DFT results

1. Ta4VGe3 (space group I4/mcm), (101) surface, 11.1 Å film: HSE06 (remark: doubtful: it includes the strain energy of another functional's geometry) surface formation energy 2.1 J m⁻²
2. TiMo (space group Pmmn), (100) slab, 11.1 Å film: HISS calculated energy gap 0.0 eV
3. ordered Hf0.5Ti0.5Br3 (space group P-31m), Se_Br, 16.7% Se: rVV10 DOS within ~0.4 eV of EF 0.253 states/eV per atom, net spin magnetisation per cell 0.000 μ_B, largest on-site spin moment 0.000 μ_B
4. ordered PtS0.4Se0.6Te (space group P3m1): r2SCAN+SOC DOS within ~0.4 eV of EF 0.299 states/eV per atom
5. Sc5NO5 (space group C2/m), V_Sc[0] (site 1 of 3), 33-atom cell, from the pure elements: SevenNet-l3i5 (machine-learned potential) formation enthalpy 1.0 eV
6. TaCr2 (space group Fd-3m), Ru substituting for Cr, 1 in 16: r2SCAN-L (remark: doubtful: it includes the strain energy of another functional's geometry) substitution energy E_sub 0.0 eV
7. LaCoGe2 (space group Cmcm): PET-OMat-S (machine-learned potential) cell volume per atom 20 Å³ per atom
8. Na4TlI5 (space group Immm), Pb substituting for Na (site 1 of 2), 1 in 12: HSE06 calculated largest energy gap near the Fermi level 2.469 eV, calculated energy gap between occupied and unoccupied states 0.721 eV, net spin magnetisation per cell 1 μ_B, largest on-site spin moment 0.436 μ_B
9. Ru3Pt2Ag (space group Cm): PBEsol DOS within ~0.2 eV of EF 1.119 states/eV per atom, arithmetic mean of the Voigt and Reuss shear moduli 123.8 GPa, polycrystalline Young's modulus (Hill) 321.6 GPa, Voigt-Reuss-Hill Poisson ratio ν_VRH 0.298, polycrystalline longitudinal elastic wave velocity vl 5.290 km s⁻¹, polycrystalline shear wave velocity 2.836 km s⁻¹
10. ScTi2Ga4 (space group I4/mmm), V_Ga[0], 28-atom cell: r2SCAN average nearest-neighbor outward relaxation at the defect site -0.045 Å, maximum host-atom displacement 0.087 Å
11. Pd7In, (100) film, about 8 Å thick, with Cd for the outermost In: HSE06 calculated energy gap 0.0 eV
12. ordered Cs2Ba0.5Ca0.5Cl2I0.5Br1.5 (space group Amm2): PBEsol (remark: doubtful) hole effective mass mh* harmonically averaged over directions 2.065 mₑ